DFT results

ZnGe₂HfO₅ (space group P3m1)
functional: r2SCAN+rVV10
remark: without LO-TO splitting
maximum zone-center phonon frequency (no LO-TO splitting): 603 cm-1

ZrSiC₂ (space group R3m), (0001) biaxial strain, ε_∥ = +4.5%, ε_⊥ = 0
functional: PBE0
theoretical bandgap energy: 2.6 eV

Ga₄Se₃S (space group P3m1)
functional: GW (G0W0@PBE)
theoretical E_g (direct): 1.851 eV

Zn₃CdS₃Te (space group P3m1)
functional: Stillinger-Weber (force field)
remark: without LO-TO splitting
maximum zone-center phonon frequency (no LO-TO splitting): 444 cm-1

SiGe₇ (space group Amm2), uniaxial strain ε = +1% along [010]
functional: PET-MAD-S 1.6 (machine-learned potential)
wavenumber of the lowest-lying optical phonon at the Brillouin zone centre (negative if imaginary): 60.62 cm-1

PtSe₂, isolated sheet
functional: PBE
remark: without LO-TO splitting
maximum zone-center phonon frequency (no LO-TO splitting): 223 cm-1

VOBr, sheet, +0.75% biaxial strain in its plane
functional: PBEsol
density of states within about 0.2 eV of the Fermi energy: 0.790 states/eV per atom
spin polarization around the Fermi energy: 99.13 %
largest atomic spin magnetic moment: 1.485 μ_B
elastic strain energy: 1.105 meV atom⁻¹
mean in-plane 2D stress (positive = tensile): 1.201 N/m

InGaTe2 (space group R3m)
functional: r²SCAN
theoretical E_g (direct): 0.434 eV

Ni₃Co₃Fe₂ (space group P4̄m2)
functional: PBEsol
mean atomic volume: 11 Å³ per atom

CuAuSb (space group Pmm2), biaxial ε_∥ = -1.5%, (001) plane
functional: PW91
density of states within about 0.2 eV of the Fermi energy: 0.380 states/eV per atom

Sn3SiC4 (space group P-43m), P-43m order
functional: rSCAN
theoretical bandgap energy: 1.9 eV

Zr3HfO8 (space group P4/mmm)
functional: PBE
theoretical bandgap energy: 3.3 eV